Simulation summary

Calculations on triclinic Li3Al2(PO4)3 (space group P1, #1) with DFT (r2SCAN) yield a computed band-gap energy of 5.9 eV. Calculations on monoclinic lithium tungsten bromide (LiWBr5) (space group C2/m, #12) with r²SCAN+rVV10 yield a volume of 26 A^3/atom. Calculations on rhombohedral chromium vanadium selenide (Cr2V3Se6) (space group R-3, #148) with DFT (r2SCAN) yield a net magnetization of 0.8 μB/atom. Calculations on Ta2W8Al5 (space group Cmmm) (no spin) with DFT (PBE) yield a crystallographic density Dx of 13.84 g cm⁻³, an energy of cohesion of 6.79 eV atom⁻¹ and a DOS(EF) of 0.69 per eV per atom. Calculations on hexagonal ruthenium iridium boride (Ru3Ir4B5) (space group P-6m2, #187) with DFT (r2SCAN) yield a volume of 11 A^3/atom. With r²SCAN+rVV10, we obtain for tetragonal rubidium cadmium antimonide (RbCdSb) (space group P4/nmm, #129) a volume of 34 A^3/atom. With r²SCAN+U, we obtain for triclinic lithium vanadium oxide (Li3V2O5) (space group P-1, #2) a highest magnetic moment on any atom of 1.42 μ_B, a magnetization of 0.00 T and an energy by which FM order is favored over the best competing order of -20 meV per magnetic atom. Calculations on K2MgH4 (space group I4/mmm) with DFT (r2SCAN) yield a volume of 20 A^3/atom. With DFT (PBE), we obtain for hexagonal Nb3CN2 (space group P63/mcm, #193) (compare: mixture) an equilibrium volume V0 (GGA-PBE) of 10.87 A^3/atom and a formation energy ΔEf at the Perdew–Burke–Ernzerhof level of -0.917 eV atom⁻¹. In experiments on MoB2 (hexagonal, P6/mmm), the formation enthalpy is -96.2 kJ/mol (298 K). With DFT (r2SCAN), we obtain for hexagonal MoB2 (molybdenum diboride) (space group P-6m2, #187) a formation enthalpy of -0.4 eV atom⁻¹. Calculations on chalcopyrite NaPN2 with DFT (r2SCAN) yield a formation enthalpy of -0.8 eV atom⁻¹. Calculations on tetragonal InClF2 (space group P42/mnm, #136) with r²SCAN+rVV10 yield a crystallographic density Dx of 4.53 g cm⁻³, an energy relative to competing phases of 5 meV atom⁻¹ and an energy of cohesion of 3.80 eV atom⁻¹. With DFT (r2SCAN), we obtain for orthorhombic lanthanum titanium tantalum oxide (LaTiTaO6) (space group Pna21, #33) a net magnetization of 0.0 μB/atom. With r²SCAN+rVV10 fit to orders, Monte Carlo, we obtain for orthorhombic ReBr2Cl2 (space group Fdd2, #43) (transition: Néel) a T_N from exchange constants fitted to spin-configuration energies of 53 K. With r²SCAN+rVV10, we obtain for trigonal Ba3PtPo2 (space group P-3m1, #164) a computed band-gap energy of 1.4 eV. Calculations on tetragonal La3EuO4Cl4 (space group P4mm, #99) with r²SCAN+D3 yield a crystallographic density Dx of 5.67 g cm⁻³ and an energy relative to competing phases of 6 meV atom⁻¹.